Calculated properties

formula; symmetry; system; theory; remark; isotropic ¹⁷O hyperfine coupling a [MHz]; axial ¹⁷O hyperfine coupling b (A∥ = a + 2b) [MHz]; quadrupole coupling eQVzz/h of ¹⁷O [MHz]; net spin on the atom (in its Voronoi cell) [electrons]
α-quartz silica; P3221; As substituting for Si neighboring the H interstitial, charge -1, spin 1/2, about C1 symmetry, nucleus: O with 1 H at 0.97 Å and 1 Si at 1.60 Å, 3.01 Å from the atom with the most spin; PBEsol on HSE06 geometries; this charge is never the stable one; -5.06; -2.12; -6.86; 0.018